At the PBE0-D3(BJ)//ωB97X-D3(BJ) level, the gas-phase dissociative electron attachment e⁻ + Hf(OMe)4(OMe2) → Hf(OMe)3(OMe2) + OCH3⁻ (remark: not checked against measurements) shows a thermochemical threshold energy at 0 K of 3.51 eV.

According to ωB97M-V//ωB97X-D3(BJ), the gas-phase dissociative electron attachment e⁻ + PH(NEtMe)2 → P(NEtMe)2 + H⁻ (remark: not checked against measurements) has a thermochemical threshold energy at 0 K of 2.48 eV.

According to r2SCAN-D4//ωB97X-D3(BJ), the gas-phase dissociative electron attachment e⁻ + NbF4(OiPr) → NbF3(OiPr) + F⁻ (remark: not checked against measurements) has a thermochemical threshold energy at 0 K of 2.30 eV.

At the PBE0-D3(BJ)//ωB97X-D3(BJ) level, the gas-phase dissociative electron attachment e⁻ + Se(NEt2)(OH) → Se(OH)⁻ + NEt2 (remark: not checked against measurements) shows a thermochemical threshold energy at 0 K of 0.48 eV.

At the r2SCAN-D4//ωB97X-D3(BJ) level, the gas-phase dissociative ionization e⁻ + MnCp(CO)2(PF3) → MnCp(CO)2⁺ + PF3 + 2 e⁻ (remark: not checked against measurements; the double hybrid and the other functionals disagree; a ground state's spin is unsure) shows a thermochemical threshold energy at 0 K of 9.40 eV.

At the r2SCAN-D4//ωB97X-D3(BJ) level, the gas-phase dissociative electron attachment e⁻ + Te(NHMe)(NEtMe) → Te(NHMe)⁻ + NEtMe (remark: not checked against measurements) shows a thermochemical threshold energy at 0 K of 0.03 eV.

At the r2SCAN-D4//ωB97X-D3(BJ) level, the gas-phase ion-pair formation e⁻ + Ru(CO)(tBu-dad) → Ru(tBu-dad)⁻ + CO⁺ + e⁻ (tBu-dad: 1,4-di-tert-butyl-1,4-diazabutadiene) (remark: not checked against measurements; a ground state's spin is unsure) shows a thermochemical threshold energy at 0 K of 15.98 eV.

According to r2SCAN-D4//ωB97X-D3(BJ), the gas-phase dissociative ionization e⁻ + InH(NMe2)2 → InH(NMe2) + NMe2⁺ (rearranged) + 2 e⁻ (remark: not checked against measurements) has a thermochemical threshold energy at 0 K of 8.17 eV.

According to ωB97M-V//ωB97X-D3(BJ), the gas-phase dissociative electron attachment e⁻ + Cu(nacnac)(PF3) → Cu(PF3) + nacnac⁻ (nacnac: N,N'-dimethyl-2,4-pentanediiminato) (remark: not checked against measurements) has a thermochemical threshold energy at 0 K of 2.73 eV.

At the ωB97M-V//ωB97X-D3(BJ) level, the gas-phase dissociative ionization e⁻ + Hf(NMe2)3(OSiH3) → Hf(NMe2)3⁺ + SiH3O + 2 e⁻ (remark: not checked against measurements) shows a thermochemical threshold energy at 0 K of 11.44 eV.

At the r2SCAN-D4//ωB97X-D3(BJ) level, the gas-phase dissociative ionization e⁻ + Sc(OH)(OiPr)2 → Sc(OiPr)2 + OH⁺ + 2 e⁻ (remark: not checked against measurements) shows a thermochemical threshold energy at 0 K of 18.25 eV.

According to ωB97M-V//ωB97X-D3(BJ), the gas-phase ion-pair formation e⁻ + PtCpMe3 → PtMe3⁺ + Cp⁻ + e⁻ (remark: not checked against measurements) has a thermochemical threshold energy at 0 K of 8.05 eV.

At the B2GP-PLYP-D3(BJ)//ωB97X-D3(BJ) level, gas-phase electron-impact dissociative ionization of InCl$_2$(hmds) to InCl$_2$⁺ + hmds, with 2 electrons outgoing (hmds: bis(trimethylsilyl)amido) (remark: not checked against measurements) shows a thermochemical threshold energy at 0 K of 11.62 eV.

At the CCSD(T)//ωB97X-D3(BJ) level, the gas-phase ion-pair formation e⁻ + PMe2(OtBu) → PMe2⁻ + OtBu⁺ (rearranged) + e⁻ (remark: not checked against measurements) shows a thermochemical threshold energy at 0 K of 9.03 eV.

According to B2GP-PLYP-D3(BJ)//ωB97X-D3(BJ), the gas-phase ion-pair formation e⁻ + NiCl2(tmeda) → NiCl2⁻ + tmeda⁺ + e⁻ (tmeda: tetramethylethylenediamine) (remark: not checked against measurements) has a thermochemical threshold energy at 0 K of 6.09 eV.

At the PBE0-D3(BJ)//ωB97X-D3(BJ) level, the gas-phase dissociative ionization e⁻ + AsCl2(hmds) → AsCl2⁺ + hmds + 2 e⁻ (hmds: bis(trimethylsilyl)amido) (remark: not checked against measurements) shows a thermochemical threshold energy at 0 K of 11.79 eV.

At the r2SCAN-D4//ωB97X-D3(BJ) level, the gas-phase dissociative ionization e⁻ + Sn(Me-amd)2 → Sn(Me-amd) + Me-amd⁺ (rearranged) + 2 e⁻ (Me-amd: N,N'-dimethylacetamidinato) (remark: not checked against measurements) shows a thermochemical threshold energy at 0 K of 11.17 eV.

At the ωB97M-V//ωB97X-D3(BJ) level, the gas-phase dissociative electron attachment e⁻ + Mg(tBu)2 → Mg(tBu)⁻ + tBu (remark: not checked against measurements) shows a thermochemical threshold energy at 0 K of 0.97 eV.

At the B2GP-PLYP-D3(BJ)//ωB97X-D3(BJ) level, the gas-phase ion-pair formation e⁻ + NbF5(PMe3) → NbF5⁻ + PMe3⁺ + e⁻ (remark: not checked against measurements) shows a thermochemical threshold energy at 0 K of 7.09 eV.

At the PBE0-D3(BJ)//ωB97X-D3(BJ) level, the gas-phase dissociative ionization Mo(CO)4(py) + e⁻ → Mo(CO)4 + C5H5N⁺ + 2 e⁻ (py: pyridine) (remark: not checked against measurements) shows a thermochemical threshold energy at 0 K of 10.40 eV.

According to PBE0-D3(BJ)//ωB97X-D3(BJ), the gas-phase dissociative electron attachment e⁻ + YPhCl2 → YCl2⁻ + Ph (remark: not checked against measurements) has a thermochemical threshold energy at 0 K of 1.96 eV.

According to ωB97M-V//ωB97X-D3(BJ), the gas-phase dissociative ionization e⁻ + ScCl2(OtBu) → ScCl(OtBu)⁺ + Cl + 2 e⁻ (remark: not checked against measurements) has a thermochemical threshold energy at 0 K of 11.44 eV.

At the ωB97M-V//ωB97X-D3(BJ) level, the gas-phase dissociative electron attachment e⁻ + Te(NHMe)(NEtMe) → Te(NEtMe) + NHMe⁻ (remark: not checked against measurements) shows a thermochemical threshold energy at 0 K of 1.59 eV.

According to ωB97M-V//ωB97X-D3(BJ), the gas-phase dissociative electron attachment e⁻ + YCp2(SiH3) → YCp(SiH3) + Cp⁻ (remark: not checked against measurements) has a thermochemical threshold energy at 0 K of 3.04 eV.

At the PBE0-D3(BJ)//ωB97X-D3(BJ) level, the gas-phase dissociative electron attachment e⁻ + AsMe2(SiMe3) → AsMe2⁻ + SiMe3 (remark: not checked against measurements) shows a thermochemical threshold energy at 0 K of 2.20 eV.

According to ωB97M-V//ωB97X-D3(BJ), the gas-phase DI process e⁻ + Cr(C$_2$H$_4$)(CO)$_5$ → 2e⁻ + Cr(C$_2$H$_4$)(CO)$_4$⁺ + CO (remark: not checked against measurements; far from the other functionals; the double hybrid and the other functionals disagree; a ground state's spin is unsure) has a thermochemical threshold energy at 0 K of 8.28 eV.

According to r2SCAN-D4//ωB97X-D3(BJ), the gas-phase dissociative ionization e⁻ + Hf(NMe2)2(OH)2 → Hf(NMe2)(OH)2 + NMe2⁺ (rearranged) + 2 e⁻ (remark: not checked against measurements) has a thermochemical threshold energy at 0 K of 9.68 eV.

At the ωB97M-V//ωB97X-D3(BJ) level, the gas-phase ion-pair formation e⁻ + W(O)Et4 → W(O)Et3⁺ + C2H5⁻ + e⁻ (remark: not checked against measurements) shows a thermochemical threshold energy at 0 K of 8.29 eV.

According to B2GP-PLYP-D3(BJ)//ωB97X-D3(BJ), the gas-phase ion-pair formation e⁻ + AsMe2(NEt2) → AsMe2⁻ + NEt2⁺ (rearranged) + e⁻ (remark: not checked against measurements) has a thermochemical threshold energy at 0 K of 6.85 eV.

At the PBE0-D3(BJ)//ωB97X-D3(BJ) level, the gas-phase ion-pair formation e⁻ + CoCp(PMe3) → Co(PMe3)⁺ + Cp⁻ + e⁻ (remark: not checked against measurements) shows a thermochemical threshold energy at 0 K of 7.32 eV.

At the B2GP-PLYP-D3(BJ)//ωB97X-D3(BJ) level, the gas-phase dissociative ionization e⁻ + GaMe2(iPr-amd) → GaMe2⁺ + iPr-amd + 2 e⁻ (iPr-amd: N,N'-diisopropylacetamidinato) (remark: not checked against measurements) shows a thermochemical threshold energy at 0 K of 10.37 eV.

At the CCSD(T)//ωB97X-D3(BJ) level, the gas-phase dissociative ionization e⁻ + TaCl3(OMe) → TaCl3 + OCH3⁺ (rearranged) + 2 e⁻ (remark: not checked against measurements; a ground state's spin is unsure) shows a thermochemical threshold energy at 0 K of 11.66 eV.